Simulation summary

monoclinic Al$_2$LuO$_6$Y (space group Pm, #6) / r²SCAN (remark: doubtful: it includes the strain energy of another functional's geometry) / energy of formation: -3.59 eV/atom
tetragonal Ba$_3$P$_2$SZn (space group P4/mmm, #123) / LDA / energy of formation: -1.26 eV/atom
trigonal CPb$_4$Si$_3$ (space group P3m1, #156) / GGA-PBE / energy of formation: 0.76 eV/atom
monoclinic N$_3$NbTi$_2$ (space group C2/m, #12) / revPBE (remark: doubtful: it includes the strain energy of another functional's geometry) / energy of formation: -1.53 eV/atom
VBiAl2O6 (space group R3) / GGA-PBE / energy of formation: -2.19 eV/atom
monoclinic Bi$_2$Cd$_3$Pd$_3$ (space group Pm, #6) / GGA-PBE / energy of formation: -0.17 eV/atom
trigonal N$_3$Nb$_2$Ta (space group P$\bar{3}$m1, #164) / AM05 (remark: doubtful: it includes the strain energy of another functional's geometry) / energy of formation: -1.06 eV/atom
monoclinic CoCuTi$_2$ (space group P2$_1$/m, #11) / PET-OMat-S (machine-learned potential) / energy of formation: -0.17 eV/atom
tetragonal Al$_2$LaLuO$_6$ (space group P4/mmm, #123) / MACE-MPA-0 (machine-learned potential) / energy of formation: -3.37 eV/atom
monoclinic Ge$_2$Sb$_2$Te$_5$ (space group Cm, #8) / GGA-PBE / energy of formation: -0.07 eV/atom; vs expt.: Ge2Sb2Te5 (layered tetradymite-like, P-3m1): formation enthalpy -96.16 kJ/mol (298 K, silver-saturated, extrapolated from 455-505 K, EMF of galvanic cells)
MoReS4 (space group P-6m2) / PET-OMAD-S (machine-learned potential) (remark: doubtful: it includes the strain energy of another functional's geometry) / energy of formation: -0.67 eV/atom
tetragonal CuNiTiW (space group P4mm, #99) / LDA (remark: doubtful: it includes the strain energy of another functional's geometry) / energy of formation: 0.00 eV/atom